Within HSE06-D3(BJ)//r²SCAN+rVV10, the reaction B2H6 → B2H5* + H* on p(2×2) asymmetric-dimer structure of clean Si0.5Ge0.5(100) (1.22 nm² supercell) (remark: r2SCAN+rVV10 missed its lab check on barriers; a lower path may exist; one random arrangement of the alloy; other bonds change too) is found to have a surface reaction barrier starting from the adsorbed state of 0.18 eV and a transition-state energy referenced to the reactants at infinite separation of -0.32 eV.
an unsaturated bond on Si coordinated by two Si atoms and one O atom close to where the HfO2/SiO2 film meets the Si(001) surface (model 2) (0.5 Å into the Si from interface 1, the upper (001) face of Si against SiO2, total charge 0, reaction: Si• + H2 → Si-H + H) was studied in r²SCAN+rVV10 (remark: one path at one site in one model; the released atom ends up bonded, not free; the same calculation in HSE06 missed its lab check), where its ΔEIS vs. DB⁰ + H2(g) equals -0.13 eV, its transition-state energy, ETS, with the bare neutral dangling bond and H2 in the gas phase as the energy zero equals 0.65 eV, its energy change from the isolated neutral dangling bond and gaseous H2 to the final state equals -1.13 eV and its reaction energy for infinitely separated reactants and products equals 0.99 eV.
Within harmonic transition-state theory on optB88-vdW//rev-vdW-DF2, the elementary step Pt(PF3)4* → Pt(PF3)3* + PF3* on Si-terminated PtSi(011) (b < a < c setting) (remark: the same calculation in rev-vdW-DF2 missed its lab check on barriers; DFT didn't follow the whole path) is found to have a decadic logarithm of the forward rate coefficient in s⁻¹ at 200 °C of 7.9, a decadic logarithm of the forward rate coefficient in s⁻¹ at 300 °C of 8.7, a decadic logarithm of the forward rate coefficient in s⁻¹ at 400 °C of 9.3, a log10 kb (s⁻¹ per site, unit coverages) at 300 °C of 2.3 and a log10 of the reactive uptake coefficient per gas-surface collision at T = 300 °C of -2.6.
A native O interstitial in monoclinic HfO2 [P2_1/c, No. 14] (total magnetization (μB): 1 for q = -1, 0 for q = -2) was studied in r2SCAN (remark: one charge is never the lowest (negative U); this method missed its lab check), where its (−/2−) double acceptor level above the valence band equals 1.39 eV and its (−/2−) double acceptor level below the conduction band equals 3.19 eV.
Within ωB97M-V without VV10//ωB97X-D3(BJ), gaseous ZrMeCl2 (name: dichloro(methyl)zirconium) is found to have a molecular dipole moment of 1.45 D.
A Cu atom occupying an In lattice site in c-In2O3 (In site with O coordination number 6 and average bond distance 2.19 Å, supercell moment 2 μB for charge 0, 1 μB for charge -1, metastable atomic arrangement for charge 0) was studied in DD-r²SCAN (remark: the host also self-traps holes; from an extrapolated curve; such barriers missed their lab check, and real ones can be far lower), where its classical activation energy for hole capture at charge -1, from the CC diagram equals 0.34 eV.
the bond scission of adsorbed Al(C2H5)3F that gives Al(C2H5)2F* and C2H5* on the Al-terminated (110) surface of Al3Ti was studied in optB88-vdW//rev-vdW-DF2 (remark: this method puts whole depositions too far uphill), where its ΔE_rxn (species adsorbed separately) equals -0.11 eV.
a single gas-phase pair of neutral P and Cs atoms (lowest-energy state found, classical scattering from the repulsive branch, as a function of c.m. collision energy) was studied in scalar-relativistic ωB97M-V (remark: not checked against measurements), where its transport cross-section σtr at E = 100 eV equals 4.73 Å², its transport cross-section σtr at E = 300 eV equals 2.75 Å², its transport cross-section σtr at E = 1000 eV equals 1.34 Å² and its transport cross-section σtr at E = 3000 eV equals 0.634 Å².
an O vacancy plus added NH near the interface between amorphous Al2O3 and the amorphous InGaZnO4 beneath it (a-Al2O3 side of interface 2, d = 0.4 Å) was studied in HSE06 (remark: one site in one model; the passivant doesn't stay bonded at the defect; not checked against measurements), where its energy released on binding a free NH radical (positive if bound), charge +1 throughout equals 4.01 eV.
Within LAK on r²SCAN geometries, an O atom (bonded to 1 In and 2 Ga; 2.54 Å from the defect) at an O vacancy (charge 0; the missing O was bonded to 2 In and 2 Ga; nearest metals In at 1.9 Å, Ga at 2.2 Å, In at 2.3 Å, Ga at 2.4 Å and In at 2.9 Å) in In-Ga-Zn oxide (amorphous, 3:2:1 metal atomic ratio) (remark: such values missed their lab check; a learned potential made the glass) is found to have an oxygen-17 quadrupolar coupling C_Q of 3.55 MHz.
one Li adatom on 2% biaxially tensile-strained free-standing monolayer 1H-MoS2 with two S vacancies, one on each face, as near as they can be (landing site, 79 atoms in the sheet supercell) was studied in r²SCAN+rVV10, where its E_HOMO − E_vac (atom side) equals -5.15 eV and its energy of the lowest unoccupied state referenced to the atom-side vacuum level equals -4.52 eV.
Within HSE06 on r²SCAN+rVV10 geometries, layered hexagonal (held flat) Al0.75Sc0.25N with Zr on 18.8% of the cation sites and compensating vacancies on 6.25% of the cation sites (stress-free, one quasi-random Al24Sc12Zr9N48 cell) (remark: not checked against measurements) is found to have a valence band offset relative to the wurtzite phase (anion-aligned) of 0.37 eV and an E_CBM − E_CBM(wurtzite), aligned at the anions of -0.18 eV.
Within optB88-vdW//rev-vdW-DF2, CH2CH/Pt(111) (remark: the same calculation in rev-vdW-DF2 missed its lab check) is found to have a formation energy relative to CH4(g) and H2(g) of 1.42 eV.
the gas-phase reaction NbF5 + SiH4 → NbHF4 + SiH3F was studied in transition-state theory on ωB97M(2)//PBE0-D3(BJ) (remark: not checked against measurements), where its lg(k′/s⁻¹) at 200 °C and 100 Pa coreactant partial pressure, pseudo-first-order equals -5.6, its lg(k′/s⁻¹) at 300 °C and 100 Pa coreactant partial pressure, pseudo-first-order equals -4.1 and its lg(k′/s⁻¹) at 400 °C and 100 Pa coreactant partial pressure, pseudo-first-order equals -3.0.
Within r²SCAN+rVV10, a vacuum-separated Hf0.5Zr0.5O2 (001) slab containing 6 cation planes and constructed from the non-centrosymmetric orthorhombic structure (space group Pca2_1) (polar c axis, alternating Hf and Zr planes, 2 H2O adsorbed on each surface per 26 Å² cell, surfaces labeled by the as-cut polarization) (remark: not checked against measurements; the film left that phase as it relaxed, and what it became depends on the search; sensitive to the arrangement of H; the k-mesh can miss a band edge) is found to have an ionisation potential at the positive polar surface of 6.73 eV, an ionization potential of the negatively polarized surface of 6.73 eV, an electron affinity χ of the positively poled surface of 2.37 eV, an electron affinity of the negative polar surface of 2.36 eV and a calculated electronic band gap (counting any surface states) of 4.36 eV.
an isolated pair of neutral Ga and Sn atoms (lowest electronic state found, spin-unrestricted) was studied in scalar-relativistic r²SCAN, where its S² expectation value at an internuclear distance of 1.3 Å equals 0.76, its S² expectation value at an internuclear distance of 1.4 Å equals 0.76, its S² expectation value at an internuclear distance of 1.5 Å equals 0.76, its S² expectation value at an internuclear distance of 1.6 Å equals 0.76, its S² expectation value at an internuclear distance of 1.8 Å equals 0.76 and its S² expectation value at an internuclear distance of 2 Å equals 0.76.
gaseous GeH2(AsH3) (name: (arsine)dihydridogermanium) was studied in ωB97X-D3(BJ), where its Ge–H distance (center to ligand) equals 1.589 angstrom, its r(Ge-As) equals 2.513 angstrom, its ∠As–Ge–H equals 84 degrees and its H–Ge–H valence angle equals 93 degrees.
Ta at an interstitial site in 4H-SiC (total magnetization (μB): 0 for q = +3, 1 for q = +2) was studied in DD-r²SCAN (remark: such values missed their lab check), where its Eem for electron capture at q = +3 (vertical, if radiative) equals 1.88 eV, its vertical photoionisation energy for electron release from charge state +2 equals 2.78 eV, its vertical emission energy for radiative hole capture at charge state +2 equals 0.72 eV and its optical ionization energy (vertical) for hole detrapping from charge +3 equals 1.63 eV.
Within PBEsol + transition-state theory with r²SCAN vibrations, Al on Ca's site paired with one Ca vacancy in Al2Ca [Fd-3m] (remark: the same calculation in r2SCAN missed its lab check on diffusion in compounds) is found to have a log₁₀ of the defect's own diffusivity (cm²/s, not multiplied by defect concentration) at 300 °C of -11.9.
layered hexagonal (held flat) GaN with Lu on 16.7% of the cation sites (clamped to the wurtzite phase's (0001) plane at -3% biaxial strain, one quasi-random Ga40Lu8N48 cell) was studied in PBEsol (remark: the same calculation in HSE06 missed its lab check), where its calculated electronic band gap (counting any defect levels) equals 1.27 eV.
In in place of one Ni atom 2.0 Å below the ferromagnetic Ni(111) surface was studied in RPBE on rescaled rev-vdW-DF2 geometries (remark: the same calculation in rev-vdW-DF2 missed its lab check on pure metals), where its substitution energy of In for Ni (In referenced to gas-phase InH3 minus 3/2 H2, Ni to ferromagnetic bulk Ni) equals -1.32 eV and its E_segr from a like site at 4.0 Å depth to this site (negative if exothermic) equals -0.04 eV.
electron-impact dissociative attachment of GeClI3 gas forming GeClI2 and I⁻ was studied in B2GP-PLYP-D3(BJ)//ωB97X-D3(BJ) (remark: not checked against measurements), where its 0 K thermochemical threshold energy equals -0.52 eV.
adsorbed CH3CNC(CH2)CH2 on Al-terminated θ-CuAl2(001) was studied in rev-vdW-DF2, where its net adsorbate charge (Bader partitioning of the electron density) equals -2.82 e, its Δφ on adsorption at 1.46 nm² per adsorbate equals -0.13 eV and its ω_max of the adsorbate (harmonic) equals 3071 cm^-1.
Within r2SCAN, an O vacancy complexed with a F atom occupying an O lattice site in C-type Y2O3 (q = +1) (remark: such values missed their lab check) is found to have an initial-state O 1s BE shift vs. the perfect crystal (avg. of 2 atoms, 4.3 Å from defect center) of 0.30 eV, an O 1s initial-state CLS (binding-energy scale, perfect-crystal reference) of one atom at a distance of 5.1 Å from the defect centre of 0.37 eV and an O 1s initial-state CLS (binding-energy scale, perfect-crystal reference) of one atom at a distance of 5.9 Å from the defect centre of 0.36 eV.
Tricarbonyl(trimethylenemethane)ruthenium adsorbed on a full inhibitor layer of acetic acid (bound by AcOH → C2H3O2* + ½ H2; 5.6 per nm²) on clean (100)-oriented TiN surface (1.78 nm² supercell, gas pressure 10 Pa) was studied in transition-state theory on optB88-vdW//r²SCAN+rVV10 (remark: not checked against measurements; with estimated vibrations), where its log10(equilibrium coverage) of the molecularly adsorbed species at 250 °C, as a fraction of sites and with reactions neglected equals -8.6.
Within scalar-relativistic PBE0, a single gas-phase pair of neutral Te and Lu atoms (lowest-energy state found, with respect to the isolated atoms) (remark: not checked against measurements) is found to have an interatomic potential at 0.4 Å of 8116.6 eV, an interatomic potential at 0.45 Å of 5575.4 eV, an interatomic potential at 0.5 Å of 3949.2 eV, an interatomic potential at 0.6 Å of 2138.7 eV, an interatomic potential at 0.7 Å of 1221.4 eV and an interatomic potential at 0.8 Å of 719.1 eV.
Within HSE06 on r²SCAN geometries, a Zn atom (bonded to 4 O; 2.54 Å from the defect) at interstitial H (charge +1; as a hydroxyl; nearest metals Zn at 2.4 Å, Zn at 2.4 Å, Zn at 2.5 Å, Zn at 2.9 Å and Zn at 2.9 Å) in In-Zn-O in the amorphous phase (In:Zn at. ratio 1:3) (remark: such values missed their lab check; a learned potential made the glass) is found to have a ⁶⁷Zn quadrupolar coupling constant C_Q of 30.1 MHz.
Within PBEsol on r²SCAN geometries, Hf substituting for Mo at the unstable stacking fault for 1/2[11-1] slip on (112) in Mo [Im-3m, No. 229] (remark: not checked against measurements) is found to have an E_seg at the site nearest the fault plane, negative for binding of -0.146 eV.
the gas-phase dissociative electron attachment e⁻ + SiMe2(NHMe) → SiMe2 + NHMe⁻ was studied in B2GP-PLYP-D3(BJ)//ωB97X-D3(BJ) (remark: not checked against measurements), where its 0 K thermochemical threshold energy equals 2.85 eV.
the gas-phase DEA reaction P(O)H2 + e⁻ → P(O)H⁻ + H was studied in CCSD(T)//ωB97X-D3(BJ) (remark: not checked against measurements), where its 0 K thermochemical threshold energy equals 1.01 eV.
The reaction [CH3O3S]* + HfCl4 → Cl* + [CH3O3S]HfCl3* at a full inhibitor layer of methanesulfonic acid (bound by MeSO3H → CH3SO3* + ½ H2; 5.7 per nm²) on bare Ru(0001) (1.57 nm² cell) was studied in optB88-vdW//r²SCAN+rVV10 (remark: not checked against measurements), where its adsorbed-product state energy with respect to the isolated reactants equals -1.15 eV.
Within HSE06 on r²SCAN geometries, an In atom (bonded to 6 O at 2.13 to 2.24 Å) in InGaZnO4 quenched into the amorphous state at 270 K ps⁻¹ (pristine, quenched model 4) (remark: such values missed their lab check, which had only other elements; a learned potential made the glass) is found to have an indium-115 quadrupolar coupling C_Q of -156 MHz.